DFT results

| formula | space group | case | theory | remark | result |
|---|---|---|---|---|---|
| SrMg2AuGa | No. 107 | (100) facet, d_slab = 6.6 Å | PBEsol | - | N(E) within ~0.2 eV of E_F 0.608 states/eV per atom |
| NiAgSe3 | No. 12 | - | BEEF-vdW | - | N(E) within ~0.2 eV of E_F 0.409 states/eV per atom |
| La6Co2N | No. 12 | (010) facet, d_slab = 7.7 Å | HSE06 | - | N(E) within ~0.2 eV of E_F 0.918 states/eV per atom |
| Ag3Zn3Al | No. 176 | (0001) facet, d_slab = 11.1 Å | r²SCAN+SOC | doubtful | N(E) within ~0.2 eV of E_F 0.228 states/eV per atom |
| Fe3Al (triiron aluminide) | No. 139 | (100) facet, d_slab = 10.0 Å | PBEsol | - | N(E) within ~0.2 eV of E_F 0.963 states/eV per atom; DOS spin polarization near E_F -38.16 %; largest atomic spin magnetic moment 2.516 μ_B |
| La2Ir2Pt2P3 | No. 119 | - | optB88-vdW | - | N(E) within ~0.2 eV of E_F 0.380 states/eV per atom |
| CaIrNiP2 | No. 119 | (100) facet, d_slab = 9.9 Å | HSE06 | - | N(E) within ~0.2 eV of E_F 0.340 states/eV per atom |
| Hf3Si2 | No. 127 | (101) facet, d_slab = 9.6 Å | GAM | - | N(E) within ~0.2 eV of E_F 0.782 states/eV per atom |
| Ta2CSb2 | No. 166 | 2D sheet, N = 2 layers | MS-B86bl | - | N(E) within ~0.2 eV of E_F 0.402 states/eV per atom |
| SrCuGe | I41md | (110) surface, 4.6 Å film | HSEsol | - | N(E) within ~0.2 eV of E_F 0.302 states/eV per atom |
| Zr4ZnGaC2 | No. 187 | (11-20) facet, d_slab = 8.2 Å | r2SCAN | - | N(E) within ~0.2 eV of E_F 0.610 states/eV per atom |
| Fe6Co | - | film with its surfaces parallel to the (11-20) planes, ~10 Å slab cut parallel to the {321} planes of the cubic parent structure | LDA | - | N(E) within ~0.2 eV of E_F 1.065 states/eV per atom; DOS spin polarization near E_F -7.09 %; largest atomic spin magnetic moment 2.820 μ_B |
| TiPt4 | No. 74 | (001) facet, d_slab = 14.0 Å | r2SCAN | - | N(E) within ~0.2 eV of E_F 0.809 states/eV per atom |
| TaNb2Al9 | C2/m | (100) surface, 8.6 Å film | TASK | - | N(E) within ~0.2 eV of E_F 0.626 states/eV per atom |
| YNi2Al2 | I4/mmm | (100) surface, 5.9 Å film | PBEsol | - | N(E) within ~0.2 eV of E_F 0.673 states/eV per atom |
| Ca2Cu3Ga | No. 194 | (10-10) facet, d_slab = 13.8 Å | HISS | - | N(E) within ~0.2 eV of E_F 0.342 states/eV per atom |